Nb<sub>4</sub>Sn<sub>3</sub> (I4/mmm), (101) slab, film 10.6 angstroms in thickness; mBEEF; work function Φ: 3.8 eV
chi-Fe<sub>5</sub>C<sub>2</sub>, (001) slab, film 7.3 angstroms in thickness; DFT (PBEsol); work function Φ: 4.6 eV
SnSi<sub>3</sub>CGe<sub>3</sub> (Amm2), (010) slab, film 16.5 angstroms in thickness; DFT (PBEsol); work function Φ: 4.6 eV
Ag4In (R-3m), (10-11) surface, 7.7 Å film; mBEEF; work function Φ: 4.1 eV
RhCoZnAl (F-43m), (110) slab, film 6.2 angstroms in thickness; HSE06 hybrid DFT; work function Φ: 4.7 eV
Ti<sub>4</sub>Nb<sub>2</sub>Mo, thin film exposing the (001) face, film thickness ca. 12 Å, Miller–Bravais indices {11-20} in the hexagonal parent, V substitution at the outermost Nb positions; r2SCAN meta-GGA; work function Φ: 4.1 eV
Pt3Cu (P4/mmm), (110) surface, 5.8 Å film; r2SCAN+SOC; work function Φ: 5.4 eV
Au3Ga2Al, (001) film, about 10 Å thick ({001} on the underlying tetragonal axes), with Pt for the outermost Au; HSE06 hybrid DFT; work function Φ: 4.6 eV
CuSn<sub>2</sub>, thin film exposing the (001) face, t ≈ 12 Å, outermost Sn atoms replaced with Al; HSE06 hybrid DFT; work function Φ: 4.1 eV
MgZr2, (10-11) film, about 14 Å thick, with Cd for the outermost Mg; DFT-LDA; work function Φ: 4.2 eV
Nb<sub>4</sub>W<sub>3</sub>Mo<sub>4</sub>, thin film exposing the (110) face, around 9 Å in thickness, indices relative to the ordered structure's axes, outermost W exchanged for Co; HSE06 hybrid DFT (remark: doubtful); work function Φ: 4.0 eV
PuPt<sub>2</sub>Si<sub>2</sub> (P4/nmm), (100) slab, film 4.2 angstroms in thickness; DFT-LDA (remark: not the ground state); work function Φ: 4.5 eV